DFT results

Co3NiSi6V2 [R3m] / MACE-MPA-0 (machine-learned potential) / elastic constant C44: 52.51 GPa / Poisson's ratio (Hill average): 0.334 / longitudinal speed of sound in a polycrystal: 6.664 km/s / transverse speed of sound in a polycrystal: 3.325 km/s / elastic Debye temperature: 467.5 K
Cr3FeHf2 [R-3m] / MACE-MPA-0 (machine-learned potential) / elastic constant C44: 76.50 GPa / Poisson's ratio (Hill average): 0.327 / longitudinal speed of sound in a polycrystal: 5.077 km/s / transverse speed of sound in a polycrystal: 2.573 km/s / elastic Debye temperature: 349.5 K
CuV [P4/mmm], on the lattice of VRh / PET-OMat-S (machine-learned potential) / elastic constant C44: 90.08 GPa / Poisson's ratio (Hill average): 0.353
MoSi2Ta2 [P4/mbm] / PET-OMat-S (machine-learned potential) / elastic constant C44: 141.8 GPa / Poisson's ratio (Hill average): 0.269 / longitudinal speed of sound in a polycrystal: 5.696 km/s / transverse speed of sound in a polycrystal: 3.201 km/s / elastic Debye temperature: 426.1 K
ordered NaHgGe0.5Sn0.5 [P-6m2] / SevenNet-l3i5 (machine-learned potential) (remark: doubtful: it relaxed to a cell whose proportions differ from the given one's by over 8%) / elastic constant C44: 8.52 GPa / Poisson's ratio (Hill average): 0.381 / longitudinal speed of sound in a polycrystal: 2.501 km/s / transverse speed of sound in a polycrystal: 1.096 km/s / elastic Debye temperature: 127.2 K
ordered Al0.25Ga0.75Sb0.5As0.5 [R3m] / MACE-MPA-0 (machine-learned potential) / elastic constant C44: 23.46 GPa / Poisson's ratio (Hill average): 0.281 / Vickers hardness (empirical estimate): 4.092 GPa / longitudinal speed of sound in a polycrystal: 4.255 km/s / transverse speed of sound in a polycrystal: 2.347 km/s / elastic Debye temperature: 261.0 K
Ru5Co7 [P3m1] / PET-OMat-S (machine-learned potential) / elastic constant C44: 101.4 GPa / Poisson's ratio (Hill average): 0.270 / longitudinal speed of sound in a polycrystal: 6.002 km/s / transverse speed of sound in a polycrystal: 3.369 km/s / elastic Debye temperature: 484.6 K
GaO3Y [Pm-3m] / vdW-DF-C09 / elastic constant C44: 101.7 GPa / Poisson's ratio (Hill average): 0.262 / longitudinal speed of sound in a polycrystal: 7.410 km/s / transverse speed of sound in a polycrystal: 4.208 km/s / elastic Debye temperature: 625.0 K
AlCu5Ru [R3m] / PET-OMAD-S (machine-learned potential) / elastic constant C44: 55.83 GPa / Poisson's ratio (Hill average): 0.342 / longitudinal speed of sound in a polycrystal: 5.244 km/s / transverse speed of sound in a polycrystal: 2.567 km/s / elastic Debye temperature: 372.7 K
AuIn3Pd12 [P4/mmm] / PET-OMat-S (machine-learned potential) / elastic constant C44: 61.04 GPa / Poisson's ratio (Hill average): 0.391 / longitudinal speed of sound in a polycrystal: 4.043 km/s / transverse speed of sound in a polycrystal: 1.713 km/s / elastic Debye temperature: 227.5 K
Li2RaSe4Ti [I-42m] / PET-MAD-S 1.6 (machine-learned potential) / elastic constant C44: 13.68 GPa / Poisson's ratio (Hill average): 0.343 / longitudinal speed of sound in a polycrystal: 3.461 km/s / transverse speed of sound in a polycrystal: 1.693 km/s / elastic Debye temperature: 187.1 K
AuBa2NiSb2 [P-6m2] / MACE-MPA-0 (machine-learned potential) / elastic constant C44: 23.88 GPa / Poisson's ratio (Hill average): 0.272 / longitudinal speed of sound in a polycrystal: 3.388 km/s / transverse speed of sound in a polycrystal: 1.895 km/s / elastic Debye temperature: 202.4 K